Computed values

Calculations on Nb2W3 (R-3m, No. 166) with HSE yield an elastic stiffness coefficient c33 of 346.8 GPa, an elastic stiffness coefficient c44 of 111.7 GPa, a polycrystalline Poisson's ratio ν (Hill average) of 0.353, a polycrystalline P-wave velocity of 5.087 km s⁻¹, a polycrystalline transverse sound velocity of 2.424 km s⁻¹ and a θ_D from the mean sound velocity of 319.4 K.
Calculations on Zn4S2SeTe (P3m1, No. 156) with BEEF-vdW yield an elastic stiffness coefficient c33 of 108.0 GPa, an elastic stiffness coefficient c44 of 21.52 GPa, a polycrystalline Poisson's ratio ν (Hill average) of 0.292, a polycrystalline P-wave velocity of 4.340 km s⁻¹, a polycrystalline transverse sound velocity of 2.354 km s⁻¹ and a θ_D from the mean sound velocity of 272.2 K.
With GGA-PBEsol, we obtain for Hf2Ti3NbN6 (P-6m2, No. 187) an elastic stiffness coefficient c33 of 624.1 GPa, an elastic stiffness coefficient c44 of 115.6 GPa, a polycrystalline Poisson's ratio ν (Hill average) of 0.263, a polycrystalline P-wave velocity of 7.449 km s⁻¹, a polycrystalline transverse sound velocity of 4.223 km s⁻¹ and a θ_D from the mean sound velocity of 644.4 K.
With GGA-PBEsol, we obtain for Rb2NaTcO4 (I-4) an elastic stiffness coefficient c33 of 35.70 GPa, an elastic stiffness coefficient c44 of 15.47 GPa, a polycrystalline Poisson's ratio ν (Hill average) of 0.297, a polycrystalline P-wave velocity of 3.786 km s⁻¹, a polycrystalline transverse sound velocity of 2.034 km s⁻¹ and a θ_D from the mean sound velocity of 257.4 K.
With GGA-PBEsol, we obtain for AgBTe2 (I-42d) an elastic stiffness coefficient c33 of 79.46 GPa, an elastic stiffness coefficient c44 of 28.10 GPa, a highest zone-center phonon frequency of the computed cell of 520.6 cm^-1, a polycrystalline Poisson's ratio ν (Hill average) of 0.337, a polycrystalline P-wave velocity of 3.923 km s⁻¹ and a polycrystalline transverse sound velocity of 1.947 km s⁻¹.
With GGA-PBEsol, we obtain for LaAg2Ga2 (I4/mmm, No. 139) an elastic stiffness coefficient c33 of 118.9 GPa, an elastic stiffness coefficient c44 of 40.18 GPa, a Drude plasma energy ħω_p averaged over directions of 5.420 eV, an intraband plasma energy for polarisation parallel to the basal plane of 4.854 eV, a Drude plasma energy ħω_p along the c axis of 6.403 eV and a mean ρ_0 × λ over crystal directions of 11.93 10⁻¹⁶ Ω m².
Calculations on Mg4ZnGa (I422, No. 97) with GGA-PBEsol yield an elastic stiffness coefficient c33 of 64.80 GPa, an elastic stiffness coefficient c44 of 22.09 GPa and a polycrystalline Poisson's ratio ν (Hill average) of 0.366.
With GGA-PBEsol, we obtain for LuLaC2 (R-3m, No. 166) an elastic stiffness coefficient c33 of 166.8 GPa, an elastic stiffness coefficient c44 of 15.51 GPa, a Drude plasma energy ħω_p averaged over directions of 4.548 eV, an intraband plasma energy for polarisation parallel to the basal plane of 4.477 eV, a Drude plasma energy ħω_p along the c axis of 4.685 eV and a mean ρ_0 × λ over crystal directions of 8.580 10⁻¹⁶ Ω m².
Calculations on NbAg4 (I4/m) with GGA-PBEsol yield an elastic stiffness coefficient c33 of 174.3 GPa, an elastic stiffness coefficient c44 of 56.02 GPa, a polycrystalline Poisson's ratio ν (Hill average) of 0.379, a polycrystalline P-wave velocity of 4.302 km s⁻¹, a polycrystalline transverse sound velocity of 1.901 km s⁻¹ and a θ_D from the mean sound velocity of 249.8 K.
Calculations on HfZrN2 (I41/amd) with GGA-PBEsol yield an elastic stiffness coefficient c33 of 605.1 GPa, an elastic stiffness coefficient c44 of 124.0 GPa, a polycrystalline Poisson's ratio ν (Hill average) of 0.250, a polycrystalline P-wave velocity of 6.847 km s⁻¹, a polycrystalline transverse sound velocity of 3.955 km s⁻¹ and a θ_D from the mean sound velocity of 577.4 K.
With GGA-PBEsol, we obtain for Pd3HfSe5 (R3, No. 146) an elastic stiffness coefficient c33 of 99.92 GPa, an elastic stiffness coefficient c44 of 57.12 GPa, a polycrystalline Poisson's ratio ν (Hill average) of 0.341, a polycrystalline P-wave velocity of 4.090 km s⁻¹, a polycrystalline transverse sound velocity of 2.009 km s⁻¹ and a θ_D from the mean sound velocity of 252.0 K.
With r²SCAN, we obtain for PtAl4 (I4/mmm) an elastic stiffness coefficient c33 of 250.4 GPa, an elastic stiffness coefficient c44 of 55.32 GPa, a polycrystalline Poisson's ratio ν (Hill average) of 0.260, a polycrystalline P-wave velocity of 5.708 km s⁻¹, a polycrystalline transverse sound velocity of 3.250 km s⁻¹ and a θ_D from the mean sound velocity of 432.5 K.
With HSE, we obtain for Co2TaSi2 (I4/mmm, No. 139) an elastic stiffness coefficient c33 of 430.0 GPa, an elastic stiffness coefficient c44 of 122.2 GPa, a polycrystalline Poisson's ratio ν (Hill average) of 0.266, a polycrystalline P-wave velocity of 6.638 km s⁻¹, a polycrystalline transverse sound velocity of 3.751 km s⁻¹ and a θ_D from the mean sound velocity of 537.8 K.
Calculations on WMo2O8 (P-3m1, No. 164) with rVV10 yield an elastic stiffness coefficient c33 of 26.44 GPa, an elastic stiffness coefficient c44 of 13.04 GPa and a polycrystalline Poisson's ratio ν (Hill average) of 0.362.
With GGA-PBEsol, we obtain for HfTiO4 (I41/amd, No. 141) an elastic stiffness coefficient c33 of 387.7 GPa, an elastic stiffness coefficient c44 of 24.83 GPa, a polycrystalline Poisson's ratio ν (Hill average) of 0.386, a polycrystalline P-wave velocity of 6.451 km s⁻¹, a polycrystalline transverse sound velocity of 2.781 km s⁻¹ and a θ_D from the mean sound velocity of 409.0 K.
With GGA-PBEsol, we obtain for Ni2GaGe (P63/mmc, No. 194) an elastic stiffness coefficient c33 of 234.1 GPa, an elastic stiffness coefficient c44 of 15.83 GPa, a polycrystalline Poisson's ratio ν (Hill average) of 0.389, a polycrystalline P-wave velocity of 4.926 km s⁻¹, a polycrystalline transverse sound velocity of 2.100 km s⁻¹ and a θ_D from the mean sound velocity of 302.4 K.
Calculations on YRhInAl4 (P4/mmm, No. 123) with GGA-PBEsol yield an elastic stiffness coefficient c33 of 190.5 GPa, an elastic stiffness coefficient c44 of 56.44 GPa, a polycrystalline Poisson's ratio ν (Hill average) of 0.243, a polycrystalline P-wave velocity of 5.813 km s⁻¹, a polycrystalline transverse sound velocity of 3.385 km s⁻¹ and a θ_D from the mean sound velocity of 422.5 K.
With GGA-PBEsol, we obtain for K2LiSb (R3m) an elastic stiffness coefficient c33 of 10.48 GPa, an elastic stiffness coefficient c44 of 8.45 GPa, a polycrystalline Poisson's ratio ν (Hill average) of 0.212, a polycrystalline P-wave velocity of 2.976 km s⁻¹, a polycrystalline transverse sound velocity of 1.800 km s⁻¹ and a θ_D from the mean sound velocity of 184.7 K.
With GGA-PBEsol, we obtain for Ba2NiAgAs2 (P-6m2) an elastic stiffness coefficient c33 of 86.20 GPa, an elastic stiffness coefficient c44 of 29.78 GPa, an intraband plasma energy for polarisation parallel to the basal plane of 3.691 eV, a mean ρ_0 × λ over crystal directions of 28.01 10⁻¹⁶ Ω m², a ρλ perpendicular to the c-axis of 18.93 10⁻¹⁶ Ω m² and a polycrystalline Poisson's ratio ν (Hill average) of 0.287.
Calculations on TaTiN2 (P-62m, No. 189) with GGA-PBEsol yield an elastic stiffness coefficient c33 of 810.6 GPa, an elastic stiffness coefficient c44 of 180.7 GPa, a polycrystalline Poisson's ratio ν (Hill average) of 0.237, a polycrystalline P-wave velocity of 7.461 km s⁻¹, a polycrystalline transverse sound velocity of 4.379 km s⁻¹ and a θ_D from the mean sound velocity of 669.3 K.
Calculations on PbGe7 (R3, No. 146) with GFN1-xTB (tight binding) yield an elastic stiffness coefficient c33 of 84.87 GPa, an elastic stiffness coefficient c44 of 29.85 GPa, a polycrystalline Poisson's ratio ν (Hill average) of 0.336, a polycrystalline P-wave velocity of 3.828 km s⁻¹, a polycrystalline transverse sound velocity of 1.901 km s⁻¹ and a θ_D from the mean sound velocity of 220.6 K.
With GGA-PBEsol, we obtain for Pd2Sn3 (P-3m1, No. 164) an elastic stiffness coefficient c33 of 88.63 GPa, an elastic stiffness coefficient c44 of 19.48 GPa, a polycrystalline Poisson's ratio ν (Hill average) of 0.416, a polycrystalline P-wave velocity of 3.533 km s⁻¹, a polycrystalline transverse sound velocity of 1.339 km s⁻¹ and a θ_D from the mean sound velocity of 161.3 K.
Calculations on Cd3HgZn2Te6 (P3m1, No. 156) with GGA-PBEsol yield an elastic stiffness coefficient c33 of 76.79 GPa, an elastic stiffness coefficient c44 of 14.36 GPa, a polycrystalline Poisson's ratio ν (Hill average) of 0.334, a polycrystalline P-wave velocity of 3.248 km s⁻¹, a polycrystalline transverse sound velocity of 1.622 km s⁻¹ and a θ_D from the mean sound velocity of 170.5 K.
With GGA-PBEsol, we obtain for In2Al2AsP3 (P-4m2, No. 115) an elastic stiffness coefficient c33 of 104.3 GPa, an elastic stiffness coefficient c44 of 48.32 GPa, a polycrystalline Poisson's ratio ν (Hill average) of 0.283, a Vickers hardness H_V from an empirical formula of 5.578 GPa, a polycrystalline P-wave velocity of 5.527 km s⁻¹ and a polycrystalline transverse sound velocity of 3.040 km s⁻¹.